Task: estimate the Boltzmann transport at a constant relaxation time (r2SCAN's bands fitted to HSE06's, with spin-orbit coupling) result for HfAl4C4 (P-3m1) (temperature: 300, bands: hse06, doping: 20).
Answer: Seebeck coefficient at 300 K and an electron concentration of 10²⁰ cm⁻³ in the constant relaxation time approximation -150 uV/K, transport effective mass of electrons for n = 10²⁰ cm⁻³ at 300 K 0.38 m₀, n-type Fermi surface complexity factor N$_{v}$*K* at 10²⁰ cm⁻³ and 300 K 6.5, n-type PF_max (300 K, τ = 10 fs) 17.4 μW/(cm K²), n-type PF_max (best axis, 300 K, τ = 10 fs) 26.1 μW/(cm K²) and n-type PF_best/PF_worst at 300 K and the optimal doping for the best axis 43.4